Simulation summary

[r2SCAN with HSE06 band edges] alpha-Ga2O3 in R-3c, Pd on Ga's site (remark: such peaks were too low in GaN): PL peak position for radiative hole capture by the 0 charge state = 1.90 eV
[r2SCAN] monoclinic HfO2 in P21/c, Al on Hf's site next to N on O's site, charge +2, on the O site with 3 Hf at 2.04 to 2.14 Å, atom: Al with 4 O at 1.82 to 1.90 Å and 1 N at 1.89 Å, part of the defect: ground-state Bader charge of Al = 2.48 e
[transition-state theory with Eckart tunneling on PW6B95-D3(BJ)//ωB97X-D3(BJ)] gas-phase reaction CH3C(O)OH + SiH(OSiH3)3 → H2 + Si(OSiH3)3(OC(O)(CH3)), second reactant: a molecular model of a hydride; surface modeled: silica (remark: not checked against measurements): log₁₀ of the second-order rate constant (cm³ molecule⁻¹ s⁻¹) in the infinite-pressure limit at 100 °C = -27.1, log₁₀ of the second-order rate constant (cm³ molecule⁻¹ s⁻¹) in the infinite-pressure limit at 200 °C = -24.6, log₁₀ of the second-order rate constant (cm³ molecule⁻¹ s⁻¹) in the infinite-pressure limit at 300 °C = -23.0, log₁₀ of the second-order rate constant (cm³ molecule⁻¹ s⁻¹) in the infinite-pressure limit at 400 °C = -21.8
[RPBE] the Σ11 (332)[1-10] symmetric tilt grain boundary in fcc Ir (remark: not checked against measurements): W_sep (work of separation) = 3.28 J m⁻²
[RPBE//r2SCAN+rVV10] hydroxylated (101) surface of α-cristobalite SiO2 with 4.9 single silanol groups nm⁻², etch step (*NH)2(*O)SiF + HF(g) + HF(g) → (*NH)(*O)SiF2···*NH2 + HF(g) (HF adding across the Si-N back bond, with a second HF as the proton's relay; NH in place of two of the site's O neighbours), 1.63 nm² slab cell (remark: not checked against measurements; a better way to the gas may need less): energy to desorb the gaseous product = 0.36 eV
[r2SCAN] wurtzite-type GaN doped with zinc on 4.17% of the cation sites and oxygen on 4.17% of the anion sites, zero pressure, single Ga46Zn2N46O2 SQS realization, uniform (no nucleation or domain walls) switching through the layered hexagonal structure (remark: the same calculation in r2SCAN+rVV10 missed its lab check; real films switch at far lower fields): E_c (intrinsic, max. path slope, forward) = 38.2 MV/cm, ideal coercive field from the steepest point of the switching energy profile, backward = 38.0 MV/cm
[HSE06] theta-alumina, diffusion of interstitial tungsten, path: the lowest for long-range travel along one line, charge +2 (remark: not checked against measurements): migration barrier E_m = 1.18 eV
[r2SCAN + T-matrix and Boltzmann transport] cubic boron phosphide, Cr_{B}, net charge: +1, unpaired electrons: 2, free-carrier scattering omitted (remark: this method missed its lab check on dopants that give free carriers; leaves out scattering by the defect's spin or reorientation): number density of defects degrading the 300 K lattice thermal conductivity by 10% = 1.3e+18 cm^-3, number density of defects degrading the 300 K lattice thermal conductivity by 50% = 2.9e+19 cm^-3